First-principles data

Zr$_4$Rh$_3$Pd [Pm, No. 6]; r2SCAN; color coordinate L*: 77; CIE a*: 0.00; yellowness (b*): 1; metric chroma C*$_{ab}$: 1
Ba$_2$Ga$_3$Al$_6$ [P-62m, No. 189]; r2SCAN; color coordinate L*: 82; CIE a*: 3; yellowness (b*): -3; metric chroma C*$_{ab}$: 4
Sr$_2$Zn$_2$Al [Immm, No. 71]; r2SCAN; color coordinate L*: 84; CIE a*: -3; yellowness (b*): 8; metric chroma C*$_{ab}$: 9
ScHf2Pt2 [P4/mbm]; r2SCAN; color coordinate L*: 79; CIE a*: -2; yellowness (b*): 8; metric chroma C*$_{ab}$: 8
Hf$_2$Zn$_3$Al [Pmm2, No. 25]; r2SCAN; color coordinate L*: 74; CIE a*: 2; yellowness (b*): 3; metric chroma C*$_{ab}$: 3
LaZn2Sn2 [I4/mmm]; r2SCAN; color coordinate L*: 83; CIE a*: 1; yellowness (b*): 3; metric chroma C*$_{ab}$: 3
Ca3In [P63/mmc]; r2SCAN; color coordinate L*: 79; CIE a*: 13; yellowness (b*): 11; metric chroma C*$_{ab}$: 17
AgSn$_2$Sb$_2$ [C2/m, No. 12]; r²SCAN+rVV10; color coordinate L*: 86; CIE a*: -1; yellowness (b*): -2; metric chroma C*$_{ab}$: 2
Sc$_2$BiTe [Pbcm, No. 57]; r²SCAN+rVV10; color coordinate L*: 69; CIE a*: -3; yellowness (b*): 3; metric chroma C*$_{ab}$: 4
SrIn$_3$ [Pmmn, No. 59]; r2SCAN; color coordinate L*: 84; CIE a*: -1; yellowness (b*): -1; metric chroma C*$_{ab}$: 1
V$_4$CuAuC$_2$ [P-6m2, No. 187]; r2SCAN; color coordinate L*: 81; CIE a*: 0.00; yellowness (b*): 6; metric chroma C*$_{ab}$: 6
Ba2Pt3AgSi4 [P-4m2]; r2SCAN; color coordinate L*: 80; CIE a*: 0.00; yellowness (b*): 13; metric chroma C*$_{ab}$: 13